{"formula": "anatase TiO₂ co-doped with 1 Ga and 1 Sb on Ti sites per 8 formula units", "case": "lowest arrangement found, stress-free, space group P-42m, the ideal anatase cell's axes a ≤ b", "xc": "r2SCAN+rVV10", "remark": "not checked against measurements", "lattice constant a [Å]": 3.779, "lattice constant b [Å]": 3.779, "lattice constant c [Å]": 9.696, "volume per formula unit [Å³]": 34.61}
{"formula": "oxygen-deficient ferroelectric o-phase HfO₂ (Pca2_1), uncompensated, O-site vacancy fraction 4.69%", "case": "stress-free, Hf32O61 cell", "xc": "r²SCAN", "remark": "not checked against measurements", "lattice constant a [Å]": 5.246, "lattice constant b [Å]": 5.025, "lattice constant c [Å]": 5.031}
{"formula": "polar orthorhombic (Pca21) Hf0.5Zr0.5O2 with Y on 12.5% of the cation sites and compensating vacancies on 3.12% of the O sites", "case": "(001) film at 0% biaxial strain, one quasi-random Hf14Zr14Y4O62 cell", "xc": "PBEsol", "remark": "not checked against measurements", "lattice constant a [Å]": 5.245, "lattice constant b [Å]": 5.073, "lattice constant c [Å]": 5.119}
{"formula": "In-substituted Al₀.₈₃Sc₀.₁₇N in the layered hexagonal phase, kept flat, with In at 12.5% cation-site occupancy", "case": "stress-free, one quasi-random Al34Sc8In6N48 cell", "xc": "r2SCAN+rVV10", "remark": "not checked against measurements", "lattice constant a [Å]": 3.412, "lattice constant c [Å]": 4.331}
{"formula": "wurtzite AlN with Sr on 4.17% of the cation sites and Zr on 4.17% of the cation sites", "case": "stress-free, one quasi-random Al44Sr2Zr2N48 cell", "xc": "PBEsol", "remark": "not checked against measurements", "lattice constant a [Å]": 3.170, "lattice constant c [Å]": 5.030}
{"formula": "rutile-phase TiO₂", "case": "(111) film at -3% biaxial strain, space group Cm, the ideal rutile cell's axes a ≤ b", "xc": "PBEsol", "remark": "not checked against measurements", "lattice constant a [Å]": 4.499, "lattice constant b [Å]": 4.499, "lattice constant c [Å]": 2.954, "volume per formula unit [Å³]": 29.85, "largest deviation of a cell angle from 90° [degrees]": 2.1}
{"formula": "layered perovskite Sr₃Ti₂O₇ (Ruddlesden-Popper) with 2 K in place of Sr and 2 Ta in place of Ti for every 2 formula units", "case": "lowest arrangement found, stress-free, space group C2, the ideal Ruddlesden-Popper cell's axes a ≤ b", "xc": "PBEsol", "remark": "not checked against measurements", "lattice constant a [Å]": 3.910, "lattice constant b [Å]": 3.911, "lattice constant c [Å]": 20.954, "volume per formula unit [Å³]": 160.21, "mean bond angle at the anions that join octahedra [degrees]": 166.4}
{"formula": "wurtzite GaN alloyed with Sc at 33.3% of the cation sites", "case": "(0001) film at +1% biaxial strain, one quasi-random Ga32Sc16N48 cell", "xc": "PBEsol", "remark": "not checked against measurements", "lattice constant a [Å]": 3.332, "lattice constant c [Å]": 5.134}
{"formula": "Sc-substituted AlN in the layered hexagonal phase, kept flat, with Sc at 33.3% cation-site occupancy", "case": "stress-free, one quasi-random Al32Sc16N48 cell", "xc": "PBEsol", "lattice constant a [Å]": 3.434, "lattice constant c [Å]": 4.270}
{"formula": "Y-substituted GaN in the layered hexagonal phase, kept flat, with Y at 16.7% cation-site occupancy", "case": "clamped to the wurtzite phase's (0001) plane at +2% biaxial strain, one quasi-random Ga40Y8N48 cell", "xc": "r2SCAN+rVV10", "remark": "not checked against measurements", "lattice constant a [Å]": 3.350, "lattice constant c [Å]": 4.911}
{"formula": "wurtzite GaN co-doped with Sr (8.33% of cation sites) and Ge (8.33% of cation sites)", "case": "stress-free, one quasi-random Ga40Sr4Ge4N48 cell", "xc": "r²SCAN", "remark": "not checked against measurements", "lattice constant a [Å]": 3.241, "lattice constant c [Å]": 5.278}
{"formula": "ZrO₂ in the polar orthorhombic Pca2_1 structure with Al replacing 12.5% and Ti replacing 6.25% of the cations, charge-balanced by vacancies on 3.12% of the O sites", "case": "stress-free, one quasi-random Zr26Al4Ti2O62 cell", "xc": "LDA", "remark": "not checked against measurements", "lattice constant a [Å]": 5.183, "lattice constant b [Å]": 4.953, "lattice constant c [Å]": 5.016}